DFT results

| Compound | Symmetry | Functional | Enthalpy of formation [eV per atom] |
|---|---|---|---|
| Ge7Si3 | R3m | LDA | 0.01 |